Simulation summary

## HfTi3N4 (space group Pm-3m)
r2SCAN meta-GGA results
crystallographic density Dx: 7.76 g/cm³
formation energy with respect to competing phases: 38 meV atom⁻¹
cohesive energy: 6.86 eV atom⁻¹
density of states at the Fermi level: 0.41 per eV per atom

## tetragonal Mg3Sb2 (space group I4_1/acd)
r2SCAN meta-GGA results
crystallographic density Dx: 3.57 g/cm³
formation energy with respect to competing phases: -122 meV atom⁻¹
cohesive energy: 2.56 eV atom⁻¹
experimental value: Mg3Sb2 (hexagonal, P-3m1): density 3.99 g/cm³ (298 K)

## triclinic CeHf7O16 (space group P1)
r2SCAN meta-GGA results
crystallographic density Dx: 9.56 g/cm³
formation energy with respect to competing phases: 35 meV atom⁻¹
cohesive energy: 7.67 eV atom⁻¹

## zircon-type HoVO4
r2SCAN+rVV10 results
crystallographic density Dx: 5.96 g/cm³
formation energy with respect to competing phases: -188 meV atom⁻¹